Simulation summary

[PBE+D3] BiAsSb6Se12 (Pm) (remark: doubtful: it includes the strain energy of another functional's geometry): ΔH_mix relative to BiSb3Se6 (R3m) and AsSb3Se6 (R3m) = -0.434 meV/atom